Formula  Case  Theory  Remark  Result
compacted SiO2 glass  one HCl molecule, bottleneck geometry for a single cell: centre to nearest atom of the empty glass 1.39 Å, ring composition 11 Si and 11 O, shortest guest–glass separation H···O 2.03 Å  r2SCAN on r2SCAN+rVV10 geometries  not checked against measurements; the glass is a bond-switching model; for the intact gas, which may also react with the glass  barrier to permeation (highest point of the easiest path through the glass, relative to the free gas) 3.45 eV; barrier to diffusion (highest point of the easiest path through the glass, relative to the lowest site) 2.88 eV
amorphous organosilicate dielectric (SiCOH) averaging 0.67 methyl groups per silicon atom (simulated as Si27C18O45H54)  one H2 molecule, bottleneck geometry for a single cell: centre to nearest atom of the empty glass 1.8 Å, ring composition 11 Si and 11 O, shortest guest–glass separation H···O 2.29 Å  PBE0-D3(BJ) on r2SCAN+rVV10 geometries  not checked against measurements; the glass is a bond-switching model; the top is approximate, as no saddle converged  barrier to permeation (highest point of the easiest path through the glass, relative to the free gas) 0.26 eV; barrier to diffusion (highest point of the easiest path through the glass, relative to the lowest site) 0.39 eV
amorphous organosilicate dielectric (SiCOH) with a CH2 bridge fraction of 0.25 (model composition Si32C16O48H32)  one He atom, bottleneck ring of one model cell (8 Si, 2 C, 6 O), center-to-nearest-atom distance 1.22 Å in the undisturbed glass, minimum contact distance 2.13 Å (He···H)  r2SCAN on r2SCAN+rVV10 geometries  not checked against measurements; the glass is a bond-switching model  barrier to permeation (highest point of the easiest path through the glass, relative to the free gas) 0.24 eV; barrier to diffusion (highest point of the easiest path through the glass, relative to the lowest site) 0.24 eV
amorphous silicon oxycarbide with 9% C and no H (modelled as Si42C10O64)  one NO molecule, at one cell's bottleneck, in a ring of 9 Si and 9 O atoms, centred 2.42 Å from the nearest atom of the undisturbed glass, closest contact N to O 2.52 Å  PBE0-D3(BJ) on r2SCAN+rVV10 geometries  not checked against measurements; the glass is a bond-switching model; the search can miss sites where the gas takes an electron or reacts  barrier to permeation (highest point of the easiest path through the glass, relative to the free gas) 0.16 eV; barrier to diffusion (highest point of the easiest path through the glass, relative to the lowest site) 0.44 eV
amorphous SiO2 containing one OH for every six silicon atoms (simulated as Si36O75H6)  one HF molecule, bottleneck geometry for a single cell: centre to nearest atom of the empty glass 2.14 Å, ring composition 9 Si and 9 O, shortest guest–glass separation H···O 1.54 Å  PBE0-D3(BJ) on r2SCAN+rVV10 geometries  not checked against measurements; the glass is a bond-switching model  barrier to permeation (highest point of the easiest path through the glass, relative to the free gas) 0.42 eV; barrier to diffusion (highest point of the easiest path through the glass, relative to the lowest site) 0.89 eV
Si30C10O55H30 model of organosilicate glass (SiCOH) with a methyl-to-silicon ratio of 1:3  one H2O molecule, bottleneck geometry for a single cell: centre to nearest atom of the empty glass 1.35 Å, ring composition 13 Si and 13 O, shortest guest–glass separation H···O 1.80 Å  r2SCAN+rVV10  not checked against measurements; the glass is a bond-switching model; one of the path's saddles is unconfirmed, so the barrier may be too low; a lower path may be missing  barrier to permeation (highest point of the easiest path through the glass, relative to the free gas) -0.03 eV; barrier to diffusion (highest point of the easiest path through the glass, relative to the lowest site) 0.48 eV; zero-point correction to the barrier to permeation 0.09 eV
hydrogenated amorphous silicon carbonitride (SiCN:H) with 21% H (modelled as Si46N32C26H28)  one H2O molecule, at one cell's bottleneck, in a ring of 4 Si, 3 C and 1 N atoms, centred 1.4 Å from the nearest atom of the undisturbed glass, closest contact H to C 1.51 Å  r2SCAN+rVV10  not checked against measurements; the glass is a bond-switching model; for the intact gas, which may also react with the glass; a lower path may be missing  barrier to permeation (highest point of the easiest path through the glass, relative to the free gas) 5.34 eV; barrier to diffusion (highest point of the easiest path through the glass, relative to the lowest site) 5.90 eV; zero-point correction to the barrier to permeation 0.13 eV